Computed values

| Crystal | Space group | Theory | G_VRH [GPa] | E_Hill [GPa] | Elastic stiffness c11 [GPa] | Elastic stiffness c12 [GPa] | Elastic stiffness c13 [GPa] | Elastic stiffness c33 [GPa] |
|---|---|---|---|---|---|---|---|---|
| Ag8Cu | P-3m1 | SevenNet-l3i5 (machine-learned potential) | 23.65 | 65.58 | 134.8 | 81.36 | 74.12 | 139.3 |
| Sc2YAlO6 | R-3 | SevenNet-0 (machine-learned potential) | 75.91 | 193.7 | 320.6 | 126.3 | 61.17 | 209.2 |